r²SCAN+U run on Li₅NiO₄ in Pmmn, #59 finished: density = 2.77 g/cm³, energy above competing phases = 44 meV/atom
r²SCAN+U+rVV10 run on Fe₇O₇(OH)₅ in Cm, #8 finished: density = 4.00 g/cm³, energy above competing phases = 69 meV/atom
r²SCAN+U run on Fe₃InGaO₆ in P1, #1 finished: density = 5.58 g/cm³, energy above competing phases = 43 meV/atom
r2SCAN run on B2 NiAl in Pm-3m finished: density = 6.06 g/cm³, energy above competing phases = -57 meV/atom, cohesive energy = 4.80 eV/atom, states at Fermi level = 0.39 per eV per atom [experiment: density = 5.86 g/cm³]
r2SCAN run on Ti₂ReCo in Fm-3m, #225 finished: density = 10.03 g/cm³, energy above competing phases = 0 meV/atom, cohesive energy = 5.85 eV/atom, states at Fermi level = 0.29 per eV per atom
PBEsol run on Ti2MnZnGa4 in P4/mmm finished: density = 7.22 g/cm³, energy above competing phases = 25 meV/atom, states at Fermi level = 0.50 per eV per atom
r2SCAN run on Ti₂CO in R-3m, #166 finished: density = 5.14 g/cm³, energy above competing phases = -9 meV/atom, cohesive energy = 6.91 eV/atom, states at Fermi level = 0.41 per eV per atom
r²SCAN+rVV10 run on TiNb3Se6 in P6322 finished: density = 6.49 g/cm³, energy above competing phases = -21 meV/atom, cohesive energy = 5.30 eV/atom, states at Fermi level = 0.04 per eV per atom
r²SCAN+rVV10 run on Pr₂B₄O₈ICl in P1, #1 finished: density = 4.60 g/cm³, energy above competing phases = 24 meV/atom
r2SCAN run on SrSnNbN₃ in P2₁/c, #14 finished: density = 5.77 g/cm³, energy above competing phases = -6 meV/atom, cohesive energy = 5.20 eV/atom
r²SCAN+rVV10 run on Au5SbS4 in P21/c finished: density = 8.94 g/cm³, energy above competing phases = 38 meV/atom, cohesive energy = 3.50 eV/atom
r²SCAN+U run on Ba₃Fe₃O₆(AsO₄) in P2₁3, #198 finished: density = 4.32 g/cm³, energy above competing phases = 143 meV/atom
r²SCAN+rVV10 run on SnN₂O₆ in P2₁, #4 finished: density = 3.67 g/cm³, energy above competing phases = 45 meV/atom, cohesive energy = 4.11 eV/atom
r²SCAN+U run on Fe4Ti3O12 in C2/m finished: density = 4.36 g/cm³, energy above competing phases = 41 meV/atom
r2SCAN run on BaIn₂Ge₆As₂ in P6₃/mmc, #194 finished: density = 5.52 g/cm³, energy above competing phases = 37 meV/atom, cohesive energy = 3.59 eV/atom, states at Fermi level = 0.01 per eV per atom
r²SCAN+rVV10 run on MgMoF₈ in P2₁, #4 finished: density = 3.38 g/cm³, energy above competing phases = 38 meV/atom, cohesive energy = 4.51 eV/atom
HSE06 run on Mo2O3 in R-3c finished: density = 7.78 g/cm³
r²SCAN+U run on lithium iron fluorosulphate in P1, #1 finished: density = 3.31 g/cm³, energy above competing phases = 17 meV/atom [experiment: LiFe(SO4)F (triclinic, P-1): density = 3.23 g/cm³]
r2SCAN run on Sc₂NbO₅ in P2₁/c, #14 finished: density = 4.67 g/cm³, energy above competing phases = 68 meV/atom, cohesive energy = 7.00 eV/atom
r²SCAN+rVV10 run on Ta₃Bi₅ in P6/mmm, #191 finished: density = 11.88 g/cm³, energy above competing phases = 253 meV/atom, cohesive energy = 4.47 eV/atom, states at Fermi level = 0.41 per eV per atom
r2SCAN run on La₆MnTe₂ in P-62m, #189 finished: density = 6.48 g/cm³, energy above competing phases = 41 meV/atom, cohesive energy = 4.26 eV/atom, states at Fermi level = 0.97 per eV per atom
r2SCAN run on Ni2WAl in P-1 finished: density = 10.85 g/cm³, energy above competing phases = 86 meV/atom, cohesive energy = 5.52 eV/atom, states at Fermi level = 0.57 per eV per atom
r²SCAN+U run on MgAs2O6 in P321, no spin finished: density = 5.23 g/cm³
r2SCAN run on Mn₃BSb in Pm-3m, #221 finished: density = 6.66 g/cm³, energy above competing phases = 194 meV/atom, cohesive energy = 3.78 eV/atom, states at Fermi level = 0.39 per eV per atom